| formula | case | method | remark | result |
|---|---|---|---|---|
| F_i defect in amorphous In-Ga oxide, cation ratio In:Ga = 1:1 | mean over 3 sites with 1 In + 1 Ga around the defect's anion | HSE06 | a learned potential made the glass; not checked against measurements; a lower hop is often missed; one hop doesn't show how mobile it is | minimum hopping barrier Eb of F in charge state -1 1.15 eV |
| substitutional F at the O site in a-InGaZnO with In:Ga:Zn = 2:1:3 | averaged over sites | DD-PBE0 | a learned potential made the glass; not checked against measurements; a lower hop is often missed; one hop doesn't show how mobile it is | minimum hopping barrier Eb of F in charge state +1 1.76 eV |